First-principles data

Formula	Symmetry	Functional	Result
triclinic (NH<sub>4</sub>)<sub>2</sub>In<sub>2</sub>B<sub>2</sub>P<sub>4</sub>O<sub>16</sub>(OH)<sub>2</sub>	P-1	r²SCAN with spin–orbit coupling	magnitude of the valence-band spin splitting 0.00 meV; valence-band spin-splitting coefficient α 0.00 eV Å; conduction band spin-splitting energy 0.00 meV; coefficient α of the linear-in-k spin splitting in the conduction band 0.00 eV Å
triclinic RbPBr<sub>3</sub>	P-1	r²SCAN with spin–orbit coupling	magnitude of the valence-band spin splitting 0.00 meV; valence-band spin-splitting coefficient α 0.00 eV Å; conduction band spin-splitting energy 0.00 meV; coefficient α of the linear-in-k spin splitting in the conduction band 0.00 eV Å
monoclinic CHN<sub>5</sub>O<sub>3</sub>	Cc	r²SCAN with spin–orbit coupling	magnitude of the valence-band spin splitting 1 meV; conduction band spin-splitting energy 0.00 meV
rhombohedral ScSbO<sub>3</sub>	R3m	r²SCAN with spin–orbit coupling	magnitude of the valence-band spin splitting 6 meV; conduction band spin-splitting energy 8 meV; coefficient α of the linear-in-k spin splitting in the conduction band 0.21 eV Å
tetragonal KAlH<sub>4</sub>	I4<sub>1</sub>/a	r²SCAN with spin–orbit coupling	magnitude of the valence-band spin splitting 0.00 meV; valence-band spin-splitting coefficient α 0.00 eV Å; conduction band spin-splitting energy 0.00 meV; coefficient α of the linear-in-k spin splitting in the conduction band 0.00 eV Å
rhombohedral Ta<sub>2</sub>O<sub>3</sub>(SeO<sub>4</sub>)<sub>2</sub>	R-3m	r²SCAN with spin–orbit coupling	magnitude of the valence-band spin splitting 0.00 meV; valence-band spin-splitting coefficient α 0.00 eV Å; conduction band spin-splitting energy 0.00 meV; coefficient α of the linear-in-k spin splitting in the conduction band 0.00 eV Å
monoclinic Cs<sub>2</sub>Pb<sub>3</sub>F<sub>8</sub>	C2/m	r²SCAN with spin–orbit coupling	magnitude of the valence-band spin splitting 0.00 meV; valence-band spin-splitting coefficient α 0.00 eV Å; conduction band spin-splitting energy 0.00 meV; coefficient α of the linear-in-k spin splitting in the conduction band 0.00 eV Å
triclinic C<sub>17</sub>H<sub>11</sub>BrN<sub>2</sub>	P-1	r²SCAN with spin–orbit coupling	magnitude of the valence-band spin splitting 0.00 meV; valence-band spin-splitting coefficient α 0.00 eV Å; conduction band spin-splitting energy 0.00 meV; coefficient α of the linear-in-k spin splitting in the conduction band 0.00 eV Å
triclinic C<sub>14</sub>H<sub>12</sub>O<sub>2</sub>S<sub>2</sub>	P-1	r²SCAN with spin–orbit coupling	magnitude of the valence-band spin splitting 0.00 meV; valence-band spin-splitting coefficient α 0.00 eV Å; conduction band spin-splitting energy 0.00 meV; coefficient α of the linear-in-k spin splitting in the conduction band 0.00 eV Å
trigonal BaPbOsO<sub>6</sub>	P312	r²SCAN with spin–orbit coupling	magnitude of the valence-band spin splitting 53 meV; conduction band spin-splitting energy 200 meV
monoclinic Ca<sub>2</sub>HfSnO<sub>6</sub>	P2<sub>1</sub>/c	r²SCAN with spin–orbit coupling	magnitude of the valence-band spin splitting 0.00 meV; valence-band spin-splitting coefficient α 0.00 eV Å; conduction band spin-splitting energy 0.00 meV; coefficient α of the linear-in-k spin splitting in the conduction band 0.00 eV Å
monoclinic Ba<sub>6</sub>BiSb<sub>2</sub>P	P2<sub>1</sub>/c	r²SCAN with spin–orbit coupling	magnitude of the valence-band spin splitting 0.00 meV; valence-band spin-splitting coefficient α 0.00 eV Å; conduction band spin-splitting energy 0.00 meV; coefficient α of the linear-in-k spin splitting in the conduction band 0.00 eV Å